Computed values

Within DFT (r2SCAN), Sn6Si3C (I-4m2) (at a pressure of 4 GPa) is found to have a lattice parameter a of 4.051 Å, a c of 30.12 Å, a mass per unit volume of 5.434 g/cc, an average nearest-neighbour interatomic distance of 2.451 Å, a shortest Si nearest-neighbour distance of 2.381 Å and a d_max from Si to its first coordination shell of 2.537 Å.
Ti2W3Ta3 (Immm) (at a pressure of 16 GPa) was studied in HSE12, where its computed band-gap energy equals 0.0 eV.
Within DFT-PBEsol, Ni2Ag2In5Bi (P3m1) (-3% biaxial strain in the (0001) plane) is found to have a volume of 20 Å3/atom.
Within AM05, Sr2In6Cd (P-3m1) (remark: doubtful: it includes the strain energy of another functional's geometry) is found to have a formation energy from the elements of -0.4 eV per atom.
ordered CsHgBrI1.5Cl0.5 (Pm) was studied in GW (G0W0@HSE06), where its computed Eg^dir equals 4.394 eV.
Within DFT (r2SCAN), L11 CuPt (R-3m) is found to have a C13 of 141.5 GPa, a C33 of 341.8 GPa, a C44 of 59.12 GPa, a Poisson's ratio from the Hill-averaged bulk and shear moduli of 0.330, a longitudinal sound speed in the polycrystalline material of 4.592 km/s and a S-wave velocity of the polycrystalline material of 2.314 km/s.
Within DFT-PBEsol, MoMnFeGa (P-43m) is found to have a lowest optical phonon frequency at Γ (imaginary shown as negative) of 141.7 cm^-1.
CuFeCa2O4 (Cmmm) was studied in DFT (r2SCAN), where its density of states N(E) averaged over approximately EF ± 0.2 eV equals 0.145 states/eV per atom, its spin polarisation near the Fermi level equals 14.85 % and its highest spin moment of any atom equals 3.216 μB.
MnP-type IrSi (Pnma) (+1.5% (001) biaxial strain) was studied in DFT (r2SCAN), where its density of states N(E) averaged over approximately EF ± 0.2 eV equals 0.448 states/eV per atom, its E(ε) − E(0) equals 7.217 meV/atom and its average in-plane normal stress (+ tensile, − compressive) equals 5.342 GPa.
Within HSE06+BSE, Ruddlesden-Popper ZrBa2O4 (ε_[001] = +1%, uniaxial) (remark: doubtful: the reference from which the result counts may be unsound) is found to have an Eb^exc of the direct-exciton ground state of 0.443 eV.
AlCo6Mg5 (Immm) was studied in PBEsol+SOC (remark: doubtful: the result may owe much to the strain of another method's geometry), where its magnetic moment equals 0.5 μ_B/atom.
PbSi5Se8 (C2/m) was studied in r2SCAN+rVV10, where its mass per unit volume equals 5.362 g/cc, its average nearest-neighbour interatomic distance equals 2.563 Å, its lattice parameter a equals 29.10 Å, its b-axis lattice constant equals 3.478 Å, its c equals 6.090 Å and its lattice parameter β (conventional cell) equals 100.2 degrees.
Within DFT-PBEsol, Ir2AgCuAl2 (P4mm) (on the lattice of Ir2NiCuAl2) is found to have an average nearest-neighbour interatomic distance of 2.521 Å and an avg. NN distance at the Ag site (14 neighbors) of 2.739 Å.
Within HSE03, Pt9Co2Mn (P4/mmm) is found to have a volume of 15 Å3/atom.
C12H16CdN2S8 (C2/m) (+0.8% (010) biaxial strain) was studied in r2SCAN+rVV10, where its E(ε) − E(0) equals 0.134 meV/atom and its average in-plane normal stress (+ tensile, − compressive) equals 0.216 GPa.
Within DFT (r2SCAN), WMg4Te3O16 (C2) (-3% (001) biaxial strain) is found to have a computed band-gap energy of 3.0 eV.